r2SCAN+rVV10 gives polar orthorhombic ZrO$_2$ whose cation sites are 6.25% Al and 3.12% Ce, with 1.56% of the O sites vacant to compensate (fully relaxed, one Zr$_{29}$Al$_2$CeO$_{63}$ special quasirandom structure (SQS), single-domain, x_1 along the long axis and x_3 along P, with P referenced to fluorite) a clamped-ion term e33^(0) of 0.59 C/m2, an e33^int of -2.39 C/m2 and an elastic stiffness coefficient C33, clamped-ion contribution of 423 GPa.

RPBE-D3//r2SCAN+rVV10 gives Ti(OiPr)4 adsorbed on a free sheet of graphene (adsorbed as the whole molecule, 0.68 per square nanometre) (remark: not checked against measurements) an adsorption energy (negative if bound) of -0.89 eV.